Calculated properties

With PBEsol+DMFT, we obtain for Nb substituting for Sn in Ag2ZnSnS4 (space group I-42m) (1 in 4) a maximum long-time d-shell magnetic moment in the paramagnetic phase of 0.835 Bohr magnetons and a maximum equal-time d-shell moment of 1.724 Bohr magnetons.
Calculations on the Va_Tl× defect (6-fold site) in Te3 Tl5 (space group I4/mcm, No. 140) (supercell size: 32 atoms) with LAK yield a D(E) averaged from about 0.4 eV below to about 0.4 eV above EF of 0.414 states/eV per atom.
With r²SCAN, we obtain for the (112̄0) surface of Au2 Ga1 Sc1 Zn2 (space group P3̄m1, No. 164) (6.7 Å thin film) a D(E) averaged from about 0.2 eV below to about 0.2 eV above EF of 0.430 states/eV per atom.
With r²SCAN, we obtain for the Cu_Pd defect in Al2 Pd1 Pt1 Zr2 (space group P6̄m2, No. 187) (1/6 substitution) (remark: doubtful) a ΔE_sub of 1.08 eV.
Calculations on Cd4 S2 Te3 Zn1 (space group Cm, No. 8) with Stillinger-Weber (force field) yield a bulk modulus of 52 GPa.
With rVV10, we obtain for a neutral O interstitial in Hf4SSeTe6 (space group Pm) (24-atom cell) a D(E) averaged from about 0.4 eV below to about 0.4 eV above EF of 0.293 states/eV per atom.
With LDA, we obtain for the Va_Ge× defect (site 2 of 2) in Ge3 Si13 (space group C2, No. 5) (supercell size: 48 atoms) a calculated occupied-unoccupied gap of 0.000 eV.
Calculations on a neutral C interstitial in ZrCo4Pd (space group F-43m) (24-atom cell) with r²SCAN yield a D(E) averaged from about 0.4 eV below to about 0.4 eV above EF of 0.864 states/eV per atom, a spin polarization P close to the Fermi level of -52.99 %, a total spin magnetic moment of the cell of 24.71 Bohr magnetons and a largest on-site spin moment of 1.921 Bohr magnetons.
Calculations on Si4 Sn1 (space group Cm, No. 8) with HSE yield a calculated width of the largest electronic gap close to EF of 0.546 eV and a calculated occupied-unoccupied gap of 0.546 eV.
Calculations on the (101̄0) surface of Co3 Zn1 (space group R3̄m, No. 166) (6.5 Å thin film) with GGA-PBEsol yield an E_vac − EF of 4.59 eV.
With PET-OMat-S (machine-learned potential), we obtain for Hf2 Si2 W1 (space group P4/mbm, No. 127) a mean atomic volume of 16.7 Å³ per atom.
With GGA-PBEsol, we obtain for Ag substituting for Cu (site 2 of 3) in Cu3ZnF8 (space group Cm) (1 in 9) an a-axis lattice constant of 13.16 Å, a cell length b of 3.939 Å, a c-axis length of 6.591 Å, a ⟨d⟩ from the doped site to its 5 NNs of 2.180 Å and an atomic volume change ΔΩ/Ω0 of 2.450 %.
With TM, we obtain for Sb13 Se1 Te21 (space group R3, No. 146) (remark: doubtful: the moment doesn't fit the electron count, so bands are partly filled on this k-mesh) a largest on-site spin moment of 0.128 Bohr magnetons.
Calculations on As2 Cu9 S12 Sb1 (space group I4̄2m, No. 121) with GGA-PBEsol (remark: doubtful: it relaxed to a cell whose proportions differ from the given one's by over 8%) yield a D(E) averaged from about 0.4 eV below to about 0.4 eV above EF of 0.295 states/eV per atom.
Calculations on the (110) surface of Ca1 Y8 (space group I4/mmm, No. 139) (15.0 Å thin film) with r²SCAN+SOC yield an E_vac − EF of 2.76 eV.
Calculations on Si substituting for Al in Al6Ge5 (space group R-3c) (1 in 24) with r²SCAN (remark: doubtful) yield a ΔE_sub of 1.27 eV.